DFT results

Ga$_2$Ni in P$\bar{3}$m1 was studied in RPBE, where its density of states within about 0.2 eV of the Fermi energy equals 0.480 states/eV per atom.
Within DFT (LDA), HfZn3 in I4/mmm (on the lattice of HfAl3) is found to have a density of states within about 0.2 eV of the Fermi energy of 0.881 states/eV per atom and a mean carrier speed at the Fermi energy of 4.327 10⁵ m/s.
Within DFT-PBEsol, OsSi in Pm-3m is found to have a density of states within about 0.2 eV of the Fermi energy of 0.129 states/eV per atom, a G$_H$ of 142.4 GPa, a polycrystalline Young's modulus (Hill) of 371.7 GPa, a second-order elastic constant C$_{11}$ of 623.8 GPa, a second-order elastic constant C$_{12}$ of 164.4 GPa and a second-order elastic constant C$_{44}$ of 102.4 GPa.
Heusler AlPd$_2$Sc was studied in vdW-DF2, where its density of states within about 0.2 eV of the Fermi energy equals 0.550 states/eV per atom and its mean carrier speed at the Fermi energy equals 5.994 10⁵ m/s.
Within DFT-r2SCAN, Co$_6$WTa in P$\bar{6}$m2 is found to have a density of states within about 0.2 eV of the Fermi energy of 0.881 states/eV per atom, a G$_H$ of 149.1 GPa, a polycrystalline Young's modulus (Hill) of 382.3 GPa, a second-order elastic constant C$_{11}$ of 503.0 GPa, a second-order elastic constant C$_{12}$ of 201.4 GPa and a second-order elastic constant C$_{13}$ of 168.7 GPa.
Within WC, LaAl2Ge2 in P-3m1 is found to have a density of states within about 0.2 eV of the Fermi energy of 0.379 states/eV per atom.
rock-salt HfN in Fm-3m (at 6 GPa) was studied in DFT-r2SCAN, where its density of states within about 0.2 eV of the Fermi energy equals 0.288 states/eV per atom and its mean carrier speed at the Fermi energy equals 11.48 10⁵ m/s.
L11 CuNi was studied in optB88-vdW (remark: doubtful), where its density of states within about 0.2 eV of the Fermi energy equals 0.863 states/eV per atom.
NbC in Cmcm (with the lattice vectors of NbB) was studied in DFT-r2SCAN, where its density of states within about 0.2 eV of the Fermi energy equals 0.538 states/eV per atom, its mean carrier speed at the Fermi energy equals 5.897 10⁵ m/s, its direction-averaged Drude plasma frequency equals 7.054 eV and its product of resistivity and electron mean free path, averaged over directions equals 6.704 10⁻¹⁶ Ω m².
Within DFT-PBEsol, AuCu3-type YIn3 in Pm-3m is found to have a density of states within about 0.2 eV of the Fermi energy of 0.477 states/eV per atom, a G$_H$ of 30.43 GPa, a polycrystalline Young's modulus (Hill) of 78.59 GPa, a second-order elastic constant C$_{11}$ of 100.5 GPa, a second-order elastic constant C$_{12}$ of 43.97 GPa and a second-order elastic constant C$_{44}$ of 31.97 GPa.
Within DFT-PBE, MoNb$_2$CN$_2$ in P3m1 is found to have a density of states within about 0.2 eV of the Fermi energy of 0.237 states/eV per atom.
cubic LuH$_2$ was studied in MS2, where its density of states within about 0.2 eV of the Fermi energy equals 0.188 states/eV per atom and its mean carrier speed at the Fermi energy equals 7.404 10⁵ m/s.